{"compound": "ZnCu3O4", "space_group": "I4mm", "method": "DFT-LDA", "density of states within about 0.2 eV of the Fermi level [states/eV per atom]": 0.388}
{"compound": "Ti2HfMoSi4", "space_group": "Pmm2", "method": "DFT (PBEsol)", "density of states within about 0.2 eV of the Fermi level [states/eV per atom]": 0.516}
{"compound": "Ge5Si2C3", "space_group": "Cm", "method": "LAK", "density of states within about 0.2 eV of the Fermi level [states/eV per atom]": 0.215}
{"compound": "CrMnO4", "space_group": "Cmmm", "system": "at p = 15 GPa", "method": "r2SCAN meta-GGA", "density of states within about 0.2 eV of the Fermi level [states/eV per atom]": 0.202, "spin polarisation near the Fermi level [%]": -97.41, "largest spin moment on one atom [μB]": 2.565}
{"compound": "Ba2TiRuO6", "space_group": "P4/mmm", "system": "-3% (001) biaxial strain, out-of-plane dimension fixed", "method": "r2SCAN meta-GGA", "density of states within about 0.2 eV of the Fermi level [states/eV per atom]": 0.162, "spin polarisation near the Fermi level [%]": -16.41, "largest spin moment on one atom [μB]": 1.279}
{"compound": "In3NPAs", "space_group": "P3m1", "method": "DFT (PBE)", "density of states within about 0.2 eV of the Fermi level [states/eV per atom]": 0.121}
{"compound": "Si7C", "space_group": "P-43m", "method": "GFN1-xTB (tight binding)", "density of states within about 0.2 eV of the Fermi level [states/eV per atom]": 0.142, "shear modulus (Hill average) [GPa]": 52.67, "Young's modulus (Hill average) [GPa]": 135.5, "elastic constant C11 [GPa]": 155.6, "elastic constant C12 [GPa]": 80.94, "elastic constant C44 [GPa]": 66.31}
{"compound": "CuCoP", "space_group": "P-62m", "method": "DFT (PBE)", "density of states within about 0.2 eV of the Fermi level [states/eV per atom]": 0.741}